dissociative electron attachment to gas-phase MoCl5(THF) yielding Cl⁻ and MoCl4(THF), thf: tetrahydrofuran by PBE0-D3(BJ)//ωB97X-D3(BJ) (remark: not checked against measurements) => thermochemical threshold energy at 0 K -1.69 eV
gas-phase dissociative ionization e⁻ + Sc(NH2)(OEt)2 → Sc(OEt)2⁺ + NH2 + 2 e⁻ by r2SCAN-D4//ωB97X-D3(BJ) (remark: not checked against measurements) => thermochemical threshold energy at 0 K 9.57 eV